{"compound": "antipolar o-Hf0.5Zr0.5O2 (Pbca) with 6.25% Pb cation substitution compensated by 3.12% vacancies on the O sublattice", "system": "cell and ions relaxed to zero stress, single Hf15Zr15Pb2O62 SQS cell", "method": "r²SCAN+rVV10", "effective coordination number of Pb": 5.5, "mean bond length of Pb [Å]": 2.431, "effective coordination number of Hf": 6.6, "mean bond length of Hf [Å]": 2.125, "effective coordination number of Zr": 6.6, "mean bond length of Zr [Å]": 2.146}
{"compound": "8-formula-unit anatase TiO2 cell containing 1 Pb_Ti and 1 oxygen vacancy (V_O)", "system": "lowest-energy configuration found, relaxed to zero stress, space group Cm", "method": "r²SCAN+rVV10", "remark": "not checked against measurements; the anatase cell is partly reconstructed", "effective coordination number of Pb": 4.9, "largest displacement of Pb from its ideal site [Å]": 1.03, "largest displacement of O from its ideal site [Å]": 0.87}
{"compound": "Pb-doped polar orthorhombic ZrO2 (Pca2₁) with Pb on 6.25% of cation sites and charge-compensating vacancies on 3.12% of O sites", "system": "cell and ions relaxed to zero stress, single Zr30Pb2O62 SQS cell", "method": "r²SCAN+rVV10", "effective coordination number of Pb": 5.6, "mean bond length of Pb [Å]": 2.427, "effective coordination number of Zr": 6.5, "mean bond length of Zr [Å]": 2.140, "effective coordination number of O": 3.3, "mean bond length of O [Å]": 2.143}